Computed values

| crystal | case | method | remark | harm. freq. [1/cm] |
|---|---|---|---|---|
| SiO2(101) (α-cristobalite, 4.9 single silanols/nm²) | band of the antisymmetric Hf-O stretch of OH bonded to Hf (one mode per cell) at the reacting site before the step Hf-O-H* + Ti(OMe)4 → Hf-O-Ti(OMe)3* + MeOH (earlier: HfCl4 binds at O-H and loses Cl as HCl, then H2O replaces the grafted group's Cl with OH, releasing HCl (three times)), A_cell = 1.6 nm² | PBEsol | such values missed their lab check in r2SCAN+rVV10; less sure, as it couples to atoms that were held | 530 |